First-principles data

Formula	System	Functional	Remark	log10(r(hydroxylated Si)/r(SiOCH)) at 150 °C
Si(100)-(2×1), with one OH and one H on each dimer, and every OH on the same side of the row versus methylated amorphous SiO2 (a model of SiOCH), with 2.8 Si-CH3 and 1.4 OH per nm²	initial uptake of tricarbonyl(2,3-dimethylbutadiene)ruthenium with no inhibitor, precursor partial pressure 10 Pa	transition-state theory on ωB97M-V//r2SCAN+rVV10 (no better than guessing on published processes)	r2SCAN+rVV10 missed its lab check on sticking probabilities; first steps on ideal surfaces, not a film's selectivity; one patch of a glass that a learned potential made; the slab may have a lower form; this approach missed its lab check on selectivity; uptake on SiOCH may be too low	-3.3